Calculated properties

Mg3HgZn2S6 (magnesium mercury zinc sulfide) (P1, triclinic), Cm site ordering, fraction of unlike pairs = 40% by r2SCAN (remark: doubtful: it includes the strain energy of another functional's geometry) → E − E(Cm order, 33% unlike pairs) 0.745 meV/atom